First-principles data

Compound & Symmetry & Case & Theory & Remark & Result \\
\hline
IrV3Zr2(10-10) surface & P63/mmc, hexagonal & 8.9 Å film & HSE12s & - & E_vac − E_F 3.46 eV \\
Ba3SeTe2 & P-3m1 & - & r2SCAN & - & electron band mass 0.40 m0 \\
TaIrO4 & C2/m & neutral Ir-on-Ta antisite, 48-atom cell & r2SCAN & doubtful: the moment doesn't fit the electron count, so bands are partly filled on this k-mesh & total spin moment per cell 1.401 μB; highest spin magnetic moment among all atomic sites 0.326 μB \\
Ir5Zn3Cr & Imm2, orthorhombic & - & r2SCAN & - & mean Zn–neighbor distance (12 nearest neighbors) 2.699 Å \\